DFT results

compound & system & theory & remark & energy relative to the polar orthorhombic Pca2_1 film [meV per formula unit] \\
\hline
O-deficient, Nd-doped monoclinic HfO$_2$ (P21/c), 6.25% of cation sites holding Nd and 1.56% of O sites empty for charge neutrality & in-plane lattice fixed to the polar phase's (001) plane at 0% biaxial strain, most stable orientation of this phase, one Hf$_{30}$Nd$_2$O$_{63}$ special quasirandom structure & r²SCAN & not checked against measurements & -29.7 \\
O-deficient, Ca-doped monoclinic ZrO$_2$ (P21/c), 6.25% of cation sites holding Ca and 3.12% of O sites empty for charge neutrality & in-plane lattice fixed to the polar phase's (001) plane at 0% biaxial strain, most stable orientation of this phase, one Zr$_{30}$Ca$_2$O$_{62}$ special quasirandom structure & r²SCAN & not checked against measurements; the polar phase is strongly distorted & -27.6 \\
antipolar Pbca-Hf$_{0.5}$Zr$_{0.5}$O$_2$ with 6.25% of the host cations replaced by barium and 3.12% of the oxygen sites left vacant to compensate & in-plane lattice fixed to the polar phase's (001) plane at 0% biaxial strain, most stable orientation of this phase, one Hf$_{15}$Zr$_{15}$Ba$_2$O$_{62}$ special quasirandom structure & r²SCAN & not checked against measurements & -22.1 \\
tetragonal (P42/nmc) Hf0.5Zr0.5O2 with Sn on 6.25% of the cation sites & clamped to the polar phase's (001) plane at 0% biaxial strain, in its own lowest orientation, one quasi-random Hf15Zr15Sn2O64 cell & LDA & the same calculation in r2SCAN+rVV10 missed its lab check & 44.3 \\
cerium-doped HfO$_2$, antipolar orthorhombic phase (Pbca), dopant concentration 12.5% of cation sites & in-plane lattice fixed to the polar phase's (001) plane at +2% biaxial strain, most stable orientation of this phase, one Hf$_{28}$Ce$_4$O$_{64}$ special quasirandom structure & r2SCAN+rVV10 & not checked against measurements & -15.2 \\
P42/nmc tetragonal HfO$_2$, La on 12.5% of cation sites, compensating O vacancies on 3.12% of O sites & in-plane lattice fixed to the polar phase's (001) plane at +2% biaxial strain, most stable orientation of this phase, one Hf$_{28}$La$_4$O$_{62}$ special quasirandom structure & GGA-PBEsol & the same calculation in r2SCAN+rVV10 missed its lab check; the polar phase is strongly distorted; the tetragonal cell is distorted, and is tetragonal only on average & -12.2 \\
polar orthorhombic (Pca21) ZrO$_2$ with Ga on 6.25% of the cation sites and compensating vacancies on 1.56% of the O sites & in-plane lattice fixed to the polar phase's (001) plane at -2% biaxial strain, most stable orientation of this phase, one Zr$_{30}$Ga$_2$O$_{63}$ special quasirandom structure & HSE06 on r2SCAN+rVV10 geometries & not checked against measurements & -18.7 \\
monoclinic (P21/c) Hf0.5Zr0.5O2 with Ba on 3.12% of the cation sites and compensating vacancies on 1.56% of the O sites & clamped to the polar phase's (111) plane at -1% biaxial strain, in its own lowest orientation, one quasi-random Zr16Hf15BaO63 cell & HSE06 on r2SCAN+rVV10 geometries & not checked against measurements; the monoclinic phase is strongly distorted & 10.4 \\
polar orthorhombic (Pca21) Hf0.5Zr0.5O2 with Al on 12.5% of the cation sites and compensating vacancies on 3.12% of the O sites & clamped to the polar phase's (111) plane at 0% biaxial strain, in its own lowest orientation, one quasi-random Hf14Zr14Al4O62 cell & r2SCAN+rVV10 & not checked against measurements; the polar phase is strongly distorted; a more distorted form of the stress-free polar phase is lower; the best-oriented polar phase is strongly distorted & 0.0 \\
titanium-doped ZrO$_2$, antipolar orthorhombic phase (Pbca), dopant concentration 12.5% of cation sites & in-plane lattice fixed to the polar phase's (111) plane at 0% biaxial strain, most stable orientation of this phase, one Zr$_{28}$Ti$_4$O$_{64}$ special quasirandom structure & r2SCAN+rVV10 & not checked against measurements & -5.4 \\
tetragonal (P42/nmc) ZrO2 with In on 6.25% of the cation sites and compensating vacancies on 1.56% of the O sites & clamped to the polar phase's (001) plane at 0% biaxial strain, in its own lowest orientation, one quasi-random Zr30In2O63 cell & HSE06 on r2SCAN+rVV10 geometries & the same calculation in r2SCAN+rVV10 missed its lab check & 24.8 \\
monoclinic (P21/c) HfO2 with Al on 12.5% of the cation sites and compensating vacancies on 3.12% of the O sites & clamped to the polar phase's (111) plane at 0% biaxial strain, in its own lowest orientation, one quasi-random Hf28Al4O62 cell & r²SCAN & not checked against measurements; a more distorted form of the stress-free polar phase is lower & -29.9 \\
tetragonal (P42/nmc) Hf0.5Zr0.5O2 with uncompensated vacancies on 3.12% of the O sites & clamped to the polar phase's (001) plane at -2% biaxial strain, in its own lowest orientation, one quasi-random Hf16Zr16O62 cell & r2SCAN+rVV10 & this method missed its lab check & 33.2 \\
polar orthorhombic (Pca21) ZrO$_2$ with Zn on 3.12% of the cation sites and compensating vacancies on 1.56% of the O sites & in-plane lattice fixed to the polar phase's (001) plane at 0% biaxial strain, most stable orientation of this phase, one Zr$_{31}$ZnO$_{63}$ special quasirandom structure & r2SCAN+rVV10 & not checked against measurements & 0.0 \\
cation-codoped polar orthorhombic Hf$_{0.5}$Zr$_{0.5}$O$_2$ containing La (6.25% of cation sites) and Ta (6.25% of cation sites) & in-plane lattice fixed to the polar phase's (001) plane at +2% biaxial strain, most stable orientation of this phase, one Hf$_{14}$Zr$_{14}$La$_2$Ta$_2$O$_{64}$ special quasirandom structure & HSE06 on r2SCAN+rVV10 geometries & not checked against measurements & -10.4 \\
polar orthorhombic (Pca21) ZrO2 with N on 3.12% of the anion sites and compensating vacancies on 1.56% of the O sites & clamped to the polar phase's (111) plane at +2% biaxial strain, in its own lowest orientation, Zr32O61N2 cell & HSE06 on r2SCAN+rVV10 geometries & not checked against measurements & 0.0 \\
O-deficient, In-doped monoclinic HfO$_2$ (P21/c), 6.25% of cation sites holding In and 1.56% of O sites empty for charge neutrality & in-plane lattice fixed to the polar phase's (111) plane at +2% biaxial strain, most stable orientation of this phase, one Hf$_{30}$In$_2$O$_{63}$ special quasirandom structure & GGA-PBEsol & not checked against measurements & -17.3 \\
polar orthorhombic (Pca21) ZrO$_2$ with Lu on 6.25% of the cation sites and compensating vacancies on 1.56% of the O sites & in-plane lattice fixed to the polar phase's (001) plane at 0% biaxial strain, most stable orientation of this phase, one Zr$_{30}$Lu$_2$O$_{63}$ special quasirandom structure & r²SCAN & not checked against measurements & 0.0 \\
antipolar Pbca-HfO$_2$ with 6.25% of the host cations replaced by lutetium and 1.56% of the oxygen sites left vacant to compensate & in-plane lattice fixed to the polar phase's (111) plane at +2% biaxial strain, most stable orientation of this phase, one Hf$_{30}$Lu$_2$O$_{63}$ special quasirandom structure & HSE06 on r2SCAN+rVV10 geometries & not checked against measurements & -5.0 \\
polar orthorhombic (Pca21) Hf$_{0.5}$Zr$_{0.5}$O$_2$ with Er on 6.25% of the cation sites and compensating vacancies on 1.56% of the O sites & in-plane lattice fixed to the polar phase's (001) plane at +2% biaxial strain, most stable orientation of this phase, one Hf$_{15}$Zr$_{15}$Er$_2$O$_{63}$ special quasirandom structure & LDA & not checked against measurements & -13.4 \\
tetragonal (P42/nmc) Hf0.5Zr0.5O2 with Zn on 3.12% of the cation sites and compensating vacancies on 1.56% of the O sites & clamped to the polar phase's (111) plane at -2% biaxial strain, in its own lowest orientation, one quasi-random Zr16Hf15ZnO63 cell & r2SCAN+rVV10 & this method missed its lab check; the tetragonal cell is distorted, and is tetragonal only on average & 12.7 \\
tetragonal (P42/nmc) HfO2 with La on 6.25% of the cation sites and compensating vacancies on 1.56% of the O sites & clamped to the polar phase's (111) plane at +3% biaxial strain, in its own lowest orientation, one quasi-random Hf30La2O63 cell & GGA-PBEsol & the same calculation in r2SCAN+rVV10 missed its lab check; the tetragonal cell is distorted, and is tetragonal only on average & -7.2 \\
O-deficient, Sc-doped monoclinic HfO$_2$ (P21/c), 6.25% of cation sites holding Sc and 1.56% of O sites empty for charge neutrality & in-plane lattice fixed to the polar phase's (001) plane at -2% biaxial strain, most stable orientation of this phase, one Hf$_{30}$Sc$_2$O$_{63}$ special quasirandom structure & r2SCAN+rVV10 & not checked against measurements & -34.4 \\
antipolar Pbca-ZrO$_2$ with 6.25% of the host cations replaced by strontium and 3.12% of the oxygen sites left vacant to compensate & in-plane lattice fixed to the polar phase's (001) plane at +2% biaxial strain, most stable orientation of this phase, one Zr$_{30}$Sr$_2$O$_{62}$ special quasirandom structure & r2SCAN+rVV10 & not checked against measurements & -27.6 \\